Relaxed structures from a DFT study of C on N's site next to Si on B's site in BN (F-43m)

They can include metastable forms, forms that only their symmetry keeps from distorting, and reference structures, such as a clean host or a free molecule. Many lattices were held, and may come from another functional. Learned potentials proposed many of the starting structures, and made any amorphous part.

A supercell with the defect (107 B, 1 C, 107 N and 1 Si atoms), relaxed in r2SCAN:
216
Lattice="0 10.8294 0 -10.8294 0 0 0 0 10.8294" pbc="T T T"
B -7.215 0.011 0.004
B -3.61 0.003 0.002
B -0.005 0.007 0.005
B -9.026 1.805 0.003
B -5.413 1.806 0.001
B -1.808 1.805 0.002
B -7.219 3.603 0.005
B -3.611 3.608 0.001
B -0.005 3.6 0.004
B -9.024 5.376 0.032
B -5.408 5.415 0.005
B -1.815 5.41 0.004
B -7.181 7.219 0.032
B -3.61 7.221 0.003
B -0.038 7.217 0.038
B -5.405 9.029 0.004
B -1.812 9.029 0.005
B -9.022 9.062 0.037
N -9.93 0.904 0.906
N -6.315 0.905 0.905
N -2.708 0.903 0.904
N -8.122 2.701 0.909
N -4.512 2.707 0.904
N -0.906 2.705 0.906
N -9.931 4.496 0.92
N -6.315 4.51 0.906
N -2.71 4.51 0.905
N -8.121 6.316 0.908
N -4.506 6.317 0.909
N -0.922 6.316 0.921
N -9.93 8.125 0.91
N -6.302 8.126 0.92
N -2.709 8.124 0.906
N -8.122 9.946 0.921
N -4.51 9.93 0.906
N -0.905 9.929 0.905
B -9.025 0.01 1.815
B -5.413 0.002 1.807
B -1.807 0.002 1.807
B -7.219 1.805 1.808
B -3.61 1.806 1.806
B -0.002 1.805 1.808
B -9.025 3.6 1.814
B -5.413 3.609 1.806
B -1.807 3.608 1.807
B -7.215 5.41 1.81
B -3.61 5.414 1.808
B -0.005 5.41 1.815
B -9.024 7.219 1.812
B -5.405 7.22 1.814
B -1.815 7.22 1.815
B -7.215 9.029 1.815
B -3.61 9.027 1.808
B -0.005 9.029 1.812
N -8.122 0.905 2.71
N -4.512 0.903 2.708
N -0.905 0.903 2.708
N -9.929 2.703 2.711
N -6.315 2.706 2.707
N -2.708 2.706 2.708
N -8.121 4.509 2.709
N -4.511 4.51 2.707
N -0.906 4.51 2.71
N -9.929 6.317 2.709
N -6.315 6.316 2.709
N -2.71 6.317 2.71
N -8.122 8.124 2.709
N -4.509 8.124 2.711
N -0.906 8.124 2.709
N -9.93 9.93 2.709
N -6.315 9.93 2.71
N -2.708 9.929 2.708
B -7.219 0.003 3.609
B -3.61 0.001 3.61
B -0.002 0.003 3.61
B -9.024 1.804 3.609
B -5.414 1.805 3.61
B -1.806 1.806 3.61
B -7.217 3.607 3.609
B -3.61 3.609 3.61
B -0.001 3.608 3.611
B -9.024 5.413 3.612
B -5.411 5.412 3.609
B -1.808 5.414 3.61
B -7.218 7.219 3.612
B -3.609 7.219 3.609
B -0.003 7.221 3.61
B -9.026 9.028 3.61
B -5.413 9.026 3.611
B -1.808 9.027 3.61
N -9.929 0.906 4.508
N -6.315 0.902 4.511
N -2.708 0.903 4.511
N -8.122 2.699 4.504
N -4.511 2.705 4.51
N -0.904 2.707 4.512
N -9.929 4.509 4.508
N -6.313 4.508 4.506
N -2.707 4.51 4.511
N -8.122 6.317 4.511
N -4.504 6.316 4.504
N -0.909 6.317 4.506
N -9.931 8.125 4.507
N -6.314 8.124 4.508
N -2.711 8.124 4.508
N -8.122 9.934 4.506
N -4.512 9.928 4.512
N -0.906 9.93 4.509
B -9.025 0.01 5.405
B -5.413 0.001 5.413
B -1.807 0.002 5.413
B -7.217 1.805 5.411
B -3.61 1.805 5.413
B -0.001 1.806 5.413
B -9.02 3.6 5.404
B -5.412 3.608 5.412
B -1.806 3.609 5.413
B -7.214 5.409 5.41
B -3.609 5.412 5.411
B -0.005 5.415 5.407
B -9.026 7.221 5.412
B -5.405 7.215 5.404
B -1.815 7.22 5.405
B -7.219 9.029 5.407
B -3.611 9.026 5.413
B -0.005 9.029 5.404
N -8.121 0.904 6.314
N -4.511 0.902 6.315
N -0.906 0.905 6.315
N -9.929 2.703 6.314
N -6.313 2.701 6.313
N -2.707 2.706 6.315
N -8.121 4.481 6.286
N -4.507 4.508 6.313
N -0.907 4.51 6.315
N -9.944 6.316 6.298
N -6.287 6.316 6.286
N -2.71 6.316 6.314
N -8.122 8.139 6.298
N -4.508 8.124 6.314
N -0.92 8.126 6.301
N -9.931 9.944 6.301
N -6.315 9.931 6.315
N -2.71 9.93 6.315
B -7.215 0.006 7.214
B -3.61 0.003 7.218
B -0.005 0.01 7.215
B -9.024 1.808 7.217
B -5.411 1.805 7.217
B -1.808 1.805 7.218
B -7.214 3.606 7.214
B -3.609 3.607 7.217
B -0.005 3.603 7.219
B -9.018 5.385 7.19
B -5.41 5.409 7.214
B -1.811 5.41 7.214
B -7.19 7.213 7.19
B -3.612 7.219 7.218
B -0.033 7.219 7.18
B -5.408 9.029 7.219
B -1.815 9.029 7.215
B -9.023 9.057 7.18
C -8.04 6.234 8.039
N -9.929 0.904 8.122
N -6.315 0.904 8.121
N -2.71 0.905 8.122
N -8.122 2.706 8.122
N -4.504 2.699 8.121
N -0.909 2.701 8.121
N -9.944 4.493 8.121
N -6.287 4.481 8.121
N -2.71 4.51 8.121
N -4.511 6.317 8.122
N -0.908 6.316 8.12
N -6.298 8.139 8.121
N -2.709 8.124 8.122
N -10.007 8.202 8.06
N -8.121 9.932 8.12
N -4.506 9.934 8.122
N -0.922 9.946 8.121
B -9.024 0.007 9.024
B -5.405 0.01 9.025
B -1.815 0.01 9.024
B -7.218 1.808 9.024
B -3.609 1.804 9.024
B -0.003 1.805 9.025
B -9.026 3.607 9.025
B -5.405 3.6 9.02
B -1.815 3.6 9.025
B -7.19 5.385 9.018
B -3.612 5.413 9.024
B -0.033 5.376 9.023
Si -9.012 7.208 9.012
B -5.412 7.221 9.026
B -1.812 7.219 9.024
B -3.61 9.028 9.025
B -7.181 9.057 9.023
B -0.038 9.062 9.022
N -8.122 0.904 9.928
N -4.509 0.906 9.929
N -0.906 0.904 9.929
N -9.931 2.703 9.93
N -6.314 2.703 9.929
N -2.711 2.703 9.929
N -8.122 4.493 9.944
N -4.508 4.509 9.929
N -0.92 4.496 9.931
N -6.298 6.316 9.944
N -2.709 6.317 9.928
N -4.508 8.126 9.93
N -0.91 8.125 9.93
N -9.93 9.934 9.93
N -6.301 9.944 9.931
N -2.709 9.93 9.929
N -10.007 6.255 10.007
N -8.06 8.202 10.007
